HSEsol predicts that La2Pt (I4/mcm, tetragonal) has a calculated bandgap energy of 0.0 eV. PBEsol+D3(BJ) predicts that KCuO2 (Cmcm) has a calculated bandgap energy of 0.7 eV. r2SCAN gives PbLaS2F (P4/nmm) (on the lattice of BaLaS2F) a calculated bandgap energy of 0.7 eV. HSE06 predicts that ScHfV2P2 (I4mm, tetragonal) has a calculated bandgap energy of 0.0 eV.